| formula | symmetry | theory | ⟨γ⟩_Wulff [J/m²] | fractional area of the dominant set of symmetry-equivalent faces on the Wulff polyhedron [%] | flatness of the equilibrium crystal habit | degree of elongation of the equilibrium particle shape | ECS sphericity | E_form (5 nm NP) [eV per atom] |
|---|---|---|---|---|---|---|---|---|
| PtNiBa2O6 | P21/m | r2SCAN+U | 0.78 | 48 | 1.01 | 2.79 | 0.81 | -1.741 |
| TaNbSi2Sb2 | P4mm | r2SCAN | 1.32 | 36 | 1.74 | 1 | 0.89 | -0.189 |